Crystal, Case, Theory, Remark, Result
rutile magnesium fluoride, Sb substitutional on Mg, DD-RSH-CAM, -, "shortest Sb–F bond length, q = -1 2.22 Å; Sb off-site displacement, q = -1 0.02 Å; shortest Sb–F bond length, q = -2 2.05 Å; Sb off-site displacement, q = -2 1.02 Å; shortest Sb–F bond length, q = -3 2.13 Å; Sb off-site displacement, q = -3 1.14 Å"
α-calcium fluoride, Sb substitutional on Ca, DFT (r2SCAN), this charge state isn't settled, "shortest Sb–F bond length, q = +3 1.98 Å; Sb off-site displacement, q = +3 0.03 Å; shortest Sb–F bond length, q = +1 2.29 Å; Sb off-site displacement, q = +1 0.01 Å; shortest Sb–F bond length, q = -1 2.10 Å; Sb off-site displacement, q = -1 0.65 Å"